Computed values

amorphous SiO₂ surface with an OH density of 4.1 nm⁻², HfCl4 adsorbed on a full inhibitor layer of 1,2,4-triazole (bound by triazole + OH* → C2H2N3* + H2O; 3.4 per nm²), less one molecule per cell,, A = 1.45 nm² per cell by optB88-vdW//r²SCAN+rVV10 (remark: not checked against measurements; one patch of a glass that a learned potential made; the slab has a lower form) => molecular adsorption energy (negative if bound) -1.65 eV
anatase (TiO₂), copper on the titanium site, charge 0, spin 3/2, about C2v symmetry, nucleus: O with 2 Ti at 1.88 to 1.96 Å and 1 Cu at 1.96 Å, 1.96 Å from the atom with the most spin, mean of 2 alike by PBEsol on HSE06 geometries (remark: a lower, rearranged state exists) => isotropic ¹⁷O hyperfine coupling a -20.9 MHz, axial ¹⁷O hyperfine coupling b (A∥ = a + 2b) -7.46 MHz, quadrupole coupling eQVzz/h of ¹⁷O -3.86 MHz, net spin on the atom (in its Voronoi cell) 0.141 electrons
Si•(O₂Si) dangling bond near the Si(111)/SiO₂ boundary, at a depth of 1.4 Å in amorphous SiO₂ from interface 1 by hybrid DFT (HSE06) (remark: one site in one model) => net spin moment (charge state +1) 0.00 μB, length of the Si atom's shortest bond, to O (charge state +1) 1.587 Å, intrinsic atomic orbital (IAO) charge of the Si atom (charge state +1) 1.38 e
clean Ru(0001) surface versus an a-HfO₂ surface with 6.7 OH groups per nm², initial uptake of HfI4 after the inhibitor acetylacetone (enol) (100 Pa; a layer with a one-molecule gap in each cell wherever it stays), precursor partial pressure 10 Pa by transition-state theory on rev-vdW-DF2//r²SCAN+rVV10 (no better than guessing on published processes) (remark: this method missed its lab check on sticking probabilities; first steps on ideal surfaces, not a film's selectivity; one patch of a glass that a learned potential made; this approach missed its lab check on selectivity; uptake on HfO2 is rough; uptake on Ru(0001) may be too high) => log10 of the uptake rate on Ru(0001) over that on HfO2 (150 °C) 7.2, log10 of the uptake rate on Ru(0001) over that on HfO2 (250 °C) 6.9
bare Si(100), with buckled dimers (p(2×2)), C atom (in C8H24N4Ta; bonded to 3 H and N; one of 8 alike) of reacted Ta(NMe2)5 (split into C6H18N3Ta (on Si) and 2 × C2H6N (on Si)), coverage 0.85 per nm² by HSE06 ΔSCF on r²SCAN+rVV10 geometries (remark: its lab check passed, but had no case like this; other products may be lower) => core-level C 1s binding energy (from the vacuum level of the adsorbate-free surface, calibrated to one measured line) 291.37 eV
amorphous InGaZnO4, O atom (bonded to 2 Ga and 1 Zn; 3.85 Å from the defect) at an O vacancy holding one H (charge -1; as H on metal; the missing O was bonded to 1 In, 1 Ga and 1 Zn; nearest metals Zn at 2.0 Å, In at 2.1 Å, Ga at 2.2 Å, Ga at 2.6 Å and Ga at 2.9 Å) by LAK on r²SCAN geometries (remark: such values missed their lab check; a learned potential made the glass; it may ionize in a larger cell; metals trap two of the electrons, and in HSE06 such forms are almost never as stable as charge +1) => quadrupole coupling C_Q of ¹⁷O 4.90 MHz
β-MoSi2 in P6222, interstitial Ti, with the pure elements as reservoirs by hybrid DFT (HSE06) (remark: an unsure finite-size correction; a lower state may be missing; a hybrid suits this metal reservoir poorly; not checked against measurements) => formation energy with Fermi level in mid gap 7.05 eV, most stable charge with Fermi level in mid gap 0.00 e, formation energy with Fermi level at valence band top (charge +2) 6.83 eV, formation energy with Fermi level at valence band top (charge 0) 7.05 eV
amorphous Si₃N₄, surface groups: 4.3 NH₂/nm² + 4.3 NH/nm², reaction N-H* + Hf(NMe2)4 → N-Hf(NMe2)3* + HNMe2 (Hf(NMe2)4 = tetrakis(dimethylamido)hafnium) at a full inhibitor layer of butylamine (bound by BuNH2 → C4H11N*; 1.7 per nm²), A = 1.16 nm² per cell by rev-vdW-DF2//r²SCAN+rVV10 (remark: not checked against measurements; its edge-sharing tetrahedra may be unusually reactive; one patch of a glass that a learned potential made; the reference layer relaxed to a lower form; the slab has a lower form) => transition-state energy (relative to the separated reactants) -0.48 eV, activation barrier (from the adsorbed state) 0.42 eV, shift of the transition-state energy by the inhibitor (inhibited less uninhibited surface, each at its best site) 0.16 eV, reaction energy (from the separated reactants to the adsorbed products) -1.12 eV, reaction energy (from the separated reactants to the separated products) -0.84 eV
the reaction Al(N(CH3)2)(CH3)2* → Al(N(CH3)2)(CH3)* + CH3* on Al/Sc-terminated Al3Sc(111) by r²SCAN+rVV10//rev-vdW-DF2 (remark: this method puts whole depositions too far uphill) => reaction energy (each species adsorbed separately) -0.13 eV
SiHBr₂* decomposition to SiBr₂* + H* on the Si termination of C49-TiSi₂(021) in the a < c < b cell setting by harmonic transition-state theory on RPBE//rev-vdW-DF2 => log10 of the forward rate constant in s⁻¹ (200 °C) 8.7, log10 of the forward rate constant in s⁻¹ (300 °C) 9.5, log10 of the forward rate constant in s⁻¹ (400 °C) 10.0, log10 of the backward rate constant in s⁻¹ (300 °C, per site at unit coverages) 6.5
fcc Ir Σ11 (113)[11̄0] symmetric tilt GB with P at the boundary, substitutional at Ir site, 2.72 solute atoms/nm² by PBEsol + Landauer transport (remark: the same calculation in r2SCAN missed its lab check on pure metals' clean boundaries; the solute changed the boundary's structure; may not be converged) => specific resistance added to the clean boundary's 0.185 fΩ m², specific resistance 0.463 fΩ m², mean electron reflection probability 48.7 %, Landauer conductance per area 1.051 ×10¹⁵ S/m²
monoclinic HfO2 in P21/c, interstitial H next to interstitial O, charge 0, spin 1/2, about C1 symmetry, nucleus: Hf with 8 O at 2.04 to 2.30 Å, 2.18 Å from the atom with the most spin by PBEsol on HSE06 geometries (remark: this charge is never the stable one) => net spin on the atom (in its Voronoi cell) -0.004 electrons